r2SCAN+rVV10 run on Au2Cu3NiGa2 (Amm2) finished: energy of formation = -0.08 eV per atom
mBJ run on LiVSe2 (R3m), (0001) biaxial strain, ε = -0.75% finished: mean electron mass = 1.05 electron masses